## Ca2CuH6 (calcium copper hydride) (I4/mmm)
r²SCAN results
maximum zone-center phonon frequency without the nonanalytic correction: 1558 cm⁻¹
lowest optical phonon frequency: 135 cm⁻¹
frequency ω for in-phase motion of hydrogen and its periodic copies: 987 cm⁻¹

## TlHfS2 (thallium hafnium sulfide) (P63/mmc)
r²SCAN results
solar absorptance of a flat surface: 59 %
light transmittance τv of a layer of thickness 200 nm under daylight illumination: 1 %

## rhombohedral BaBiO3
at 0 K, the Pockels tensor results
largest linear electro-optic coefficient at constant strain: 0.00 pm/V
best-direction ratio of clamped n³r to the dielectric constant along the field: 0.00 pm/V
largest product of refractive index cubed and clamped Pockels coefficient: 0.00 pm/V

## Hg2Cd (I4/mmm), wavelength: 413, thickness: 10
r2SCAN, from the optical spectrum results
ωp,intra: 7.80 eV